Simulation summary

formula & case & functional & remark & Bader charge on As at the site of attack [e] & q$_{Bader}$(leaving As) [e] & Bader effective charge of the attacking H atom from the molecule [e] & Bader charge on the transferred H atom [e] \\
\hline
vitreous As$_{2}$Se$_{3}$ & reaction As-As + H2 → As-H + H-As of one molecule with one As-As bond, at one 2.54 Å bond picked for a low product, with the attacked As bonded to 2 Se and 1 As, and the leaving As to 2 Se and 1 As at angles of 84° and 114° to the bond, at the transition state & r2SCAN+rVV10 & a learned potential made the glass; a higher saddle may lie on the way & 0.37 & 0.39 & -0.07 & -0.02 \\